the reaction Rh(acac)(cod)* → Rh(cyclo[CH2CH2CHCHCH2CHCHCH])(acac)* + H* on Rh(211) precovered with 7.9 NH per nm² (1.78 nm² cell, acac: acetylacetonate, cod: 1,5-cyclooctadiene) was studied in harmonic transition-state theory on r2SCAN+rVV10//rev-vdW-DF2 (remark: the same calculation in rev-vdW-DF2 missed its lab check on clean surfaces' barriers; the surface itself rearranges; any barrier to entering the layer is left out; the slab's lower magnetic state isn't used; may be too fast, as any rise to the separated fragments isn't counted), where its log10 of the reactive sticking probability at 300 °C, assuming no blocking by the layer equals -2.6.

Within harmonic transition-state theory on rev-vdW-DF2, chd* → cyclo[CH$_{2}$CHCHCHCHCH]* + H* on Mo(110) with 10.7 F nm⁻² preadsorbed (1.12 nm² cell, chd: 1,3-cyclohexadiene) (remark: this method missed its lab check on clean surfaces' barriers; the layer has a lower arrangement that the search missed; the layer rearranges into a higher form than its reference, and a lower one may exist; any barrier to entering the layer is left out; may be too fast, as any rise to the separated fragments isn't counted) is found to have a log10 of the reactive sticking probability at 300 °C, assuming no blocking by the layer of 0.0.